Computed values

Q: What does r2SCAN+rVV10 give for CuPbSe3Tb (Pnma, orthorhombic)?
A: The D_calc is 7.71 g/cc and the decomposition energy ΔE_d (compound minus competing phases) is -7 meV per atom.
Experiment gives CuPbSe3Tb (orthorhombic) a density of 7.651 g/cm³ (calculated from X-ray cell).

Task: estimate the HSE result for Ga20O48RuSc11 (F222, orthorhombic).
Answer: calculated minimum vertical gap between the valence and conduction bands 3.55 eV

Task: estimate the r²SCAN result for Fe5Ti (Cmmm, orthorhombic).
Answer: D_calc 7.44 g/cc, decomposition energy ΔE_d (compound minus competing phases) 31 meV per atom, atomisation energy per atom 4.75 eV/atom and Fermi-level density of states 0.65 per eV per atom

Task: estimate the r²SCAN result for AcGeNi2 (R-3m, rhombohedral).
Answer: r²SCAN adsorption energy of H2O -0.62 eV

Q: What does r²SCAN give for the (110) magnesium germanium diarsenide surface (I-42d, tetragonal) (remark: on (110), next to As and Mg)?
A: The r2SCAN H2* dissociation barrier is 0.90 eV, the energy barrier for dissociating gaseous H2 on the surface (r²SCAN) is 0.784 eV, the energy of dissociatively adsorbed H2 with adjacent fragments, using the r²SCAN functional is 0.74 eV and the DFT-r2SCAN transition-state energy for bond cleavage in H2 is 0.78 eV.

Task: estimate the DD-r2SCANH with spin-orbit coupling result for BaMg5Sb4 (P-3m1).
Answer: calculated energy gap 0.96 eV

Task: estimate the r²SCAN result for GeIrY2 (Amm2, orthorhombic).
Answer: bulk modulus B 101 GPa

Task: estimate the the study of adsorption in HSE06+D4 (starting from r2SCAN+rVV10's structures) result for the (010) AlSbSe3 surface (Cmc2_1, orthorhombic).
Answer: energy change on hydrogen adsorption using the HSE06 hybrid functional with Grimme's D4 dispersion 1.60 eV

Q: What does r2SCAN+rVV10 give for the (01-18) BiDySe3 surface (R3m, rhombohedral)?
A: The E_surf is 0.56 J m-2.

Q: What does r²SCAN give for Vac_N^{0} in B3Ca4LiN6 (Im-3m, cubic) (N-rich limit)?
A: The energy of formation is 3.76 eV.

Task: estimate the r2SCAN+rVV10 result for tetragonal lead(II) tellurite.
Answer: calculated energy gap 3.06 eV

Task: estimate the r²SCAN result for In8Se (I4/mmm, tetragonal).
Answer: formation energy from the elements -0.05 eV/atom